TiTaMo intermetallic (#63) by r2SCAN (remark: metallic, and in good metals electrons carry most of the heat) → bulk over shear modulus 3.02, longitudinal sound speed 4.95 km/s, transverse sound speed 2.37 km/s, mean sound speed 2.67 km/s, Debye temperature 311 K, minimum lattice thermal conductivity 0.83 W/(m K)
Pd$_6$PtBi$_2$ intermetallic (#12) by r2SCAN (remark: metallic, and in good metals electrons carry most of the heat) → bulk over shear modulus 5.72, longitudinal sound speed 3.67 km/s, transverse sound speed 1.38 km/s, mean sound speed 1.57 km/s, Debye temperature 181 K, minimum lattice thermal conductivity 0.54 W/(m K)